Computed values

DFT (PBEsol) predicts that Ar on W's site at the 1/2⟨111⟩ 71° mixed dislocation in W in Im-3m (Burgers vector 1/2⟨111⟩, line along ⟨111⟩, glide plane (110), one defect per 8.2 Å of line) has a distance from Ar to its nearest atom (in the bulk) of 2.74 Å and a Löwdin charge of Ar (in the bulk) of 0.47 e.